Computed values

Mo2SeTe3 in P2/m, I substituting for Se, 1 in 4 / HSE06 (remark: doubtful: it includes the strain energy of another functional's geometry) / substitutional energy 1.69 eV